DFT results

| crystal | space group | method | result |
|---|---|---|---|
| Hg2AsBr | Pmma, orthorhombic | r2SCAN + spin-orbit coupling | spin-splitting energy ΔE (VB) 0.00 meV; k-linear spin-splitting coefficient of the valence band 0.00 eV Å; conduction-electron spin splitting 0.00 meV; conduction band spin splitting parameter αc 0.00 eV Å |
| RbZn2(BO3)Cl2 | R32, rhombohedral | r2SCAN + spin-orbit coupling | spin-splitting energy ΔE (VB) 0.00 meV; conduction-electron spin splitting 0.00 meV |
| C9H12N2O | P2_1, monoclinic | r2SCAN + spin-orbit coupling | spin-splitting energy ΔE (VB) 0.00 meV; conduction-electron spin splitting 0.00 meV |
| GeHSe | Immm, orthorhombic | r2SCAN + spin-orbit coupling | spin-splitting energy ΔE (VB) 0.00 meV; k-linear spin-splitting coefficient of the valence band 0.00 eV Å; conduction-electron spin splitting 0.00 meV; conduction band spin splitting parameter αc 0.00 eV Å |
| Sr2PoO4 | Pbam | r2SCAN + spin-orbit coupling | spin-splitting energy ΔE (VB) 0.00 meV; k-linear spin-splitting coefficient of the valence band 0.00 eV Å; conduction-electron spin splitting 0.00 meV; conduction band spin splitting parameter αc 0.00 eV Å |
| Ca2InNbO6 | P21/c | r2SCAN + spin-orbit coupling | spin-splitting energy ΔE (VB) 0.00 meV; k-linear spin-splitting coefficient of the valence band 0.00 eV Å; conduction-electron spin splitting 0.00 meV; conduction band spin splitting parameter αc 0.00 eV Å |
| Rb2KAu3Sb2 | R-3m, rhombohedral | r2SCAN + spin-orbit coupling | spin-splitting energy ΔE (VB) 0.00 meV; k-linear spin-splitting coefficient of the valence band 0.00 eV Å; conduction-electron spin splitting 0.00 meV; conduction band spin splitting parameter αc 0.00 eV Å |
| C10H21Br2N3 | P2_1, monoclinic | r2SCAN + spin-orbit coupling | spin-splitting energy ΔE (VB) 18 meV; conduction-electron spin splitting 0.00 meV |